Simulation summary

PET-MAD corrected by r2SCAN, by classical dynamics run on AgSbO3 in C2/m finished: activation energy of Ag's diffusion in the perfect crystal, in dynamics under a potential corrected by DFT = 1.33 eV